## hydroxylated α-Al2O3(0001) slab bearing 15.3 bridging OH per square nanometer of surface, band of the umbrella of CH3 bonded to N (2 modes per cell) at the reacting site before the step O-H* + O-SiMe2(NMe2)* → (O)2SiMe2* + HNMe2 (earlier: SiMe2(NMe2)2 binds at O-H and loses NMe2 as HNMe2), lateral cell size 1.4 nm²
r2SCAN+rVV10 results
remark: such values missed their lab check in r2SCAN+rVV10
harmonic wavenumber (intensity-weighted mean): 1433 cm-1
harmonic wavenumber with D in place of H: 1080 cm-1

## OH-terminated α-cristobalite SiO2(101) with 4.9 single Si-OH groups per nm², band of the Si-O stretch of OH bonded to Si (3 modes per cell) at the reacting site after the step Si-O-H* + HfCl4 → Si-O-HfCl3* + HCl (earlier: SiCl4 binds at O-H and loses Cl as HCl, then H2O replaces the grafted group's Cl with OH, releasing HCl (three times)), lateral cell size 1.6 nm²
r2SCAN+rVV10 results
remark: such values missed their lab check in r2SCAN+rVV10; the product may have lower forms
harmonic wavenumber (intensity-weighted mean): 918 cm-1
harmonic wavenumber with D in place of H: 927 cm-1